1. ReMoS2Te2 [#8], nanosheet, 2-layer: r²SCAN+rVV10 density of states within about 0.2 eV of the Fermi level 0.409 states/eV per atom
2. (110) FeSb2 surface [#58], slab thickness = 8.6 Å: WC (remark: doubtful) density of states within about 0.2 eV of the Fermi level 1.036 states/eV per atom
3. (11-20) Bi3Se2S surface [#164], slab thickness = 9.0 Å: DFT-PBE (remark: doubtful) density of states within about 0.2 eV of the Fermi level 0.406 states/eV per atom
4. (001) PtZn surface [#198], slab thickness = 7.3 Å: DFT-PBEsol density of states within about 0.2 eV of the Fermi level 0.373 states/eV per atom
5. Co2Pd [#164]: LDA (VWN) density of states within about 0.2 eV of the Fermi level 0.920 states/eV per atom, mean Fermi velocity 3.599 10⁵ m/s, spin polarisation near the Fermi level -61.08 %, largest spin moment on one atom 1.800 μB
6. Co3Ga [P63/mmc]: DFT-PBEsol density of states within about 0.2 eV of the Fermi level 1.311 states/eV per atom, spin polarisation near the Fermi level -78.11 %, largest spin moment on one atom 1.300 μB
7. (100) NiTiGeSi surface [#31], slab thickness = 5.8 Å: RPBE density of states within about 0.2 eV of the Fermi level 0.777 states/eV per atom
8. HfTa2C3, (001) film, about 10 Å thick ({110} on the underlying cubic axes): DFT-PBEsol density of states within about 0.2 eV of the Fermi level 0.353 states/eV per atom
9. (0001) Hf3Sb surface [#194], slab thickness = 10.3 Å: DFT-PBEsol density of states within about 0.2 eV of the Fermi level 0.751 states/eV per atom
10. (110) SrEuO2 surface [#123], slab thickness = 5.1 Å: DFT (r2SCAN) (remark: doubtful) density of states within about 0.2 eV of the Fermi level 0.630 states/eV per atom, spin polarisation near the Fermi level 94.28 %
11. ZrTiCoSi2 [I-4m2], (100) surface, 3.8 Å film: DFT-PBEsol density of states within about 0.2 eV of the Fermi level 0.942 states/eV per atom, largest spin moment on one atom 0.000 μB
12. (001) RuSrO3 surface [#62], slab thickness = 5.5 Å: DFT-PBEsol density of states within about 0.2 eV of the Fermi level 0.845 states/eV per atom
13. ReMoS2Se2 [#8], nanosheet, 2-layer: DFT (LDA) density of states within about 0.2 eV of the Fermi level 0.444 states/eV per atom
14. SnGe4 [#12]: DFT-PBE (remark: doubtful) density of states within about 0.2 eV of the Fermi level 0.051 states/eV per atom
15. TiS2 [#164], nanosheet, 2-layer: PBE+D3(BJ) (remark: doubtful) density of states within about 0.2 eV of the Fermi level 0.144 states/eV per atom
16. Nb2PdO3S3 [#8], nanosheet, 1-layer-thick film: DFT (r2SCAN) density of states within about 0.2 eV of the Fermi level 0.131 states/eV per atom